DFT results

body-centered cubic V, (10-10) surface plane, 11.1 Å thick layer by rev-vdW-DF2 → electronic DOS in a window of about ±0.2 eV centered on the Fermi energy 1.706 states/eV per atom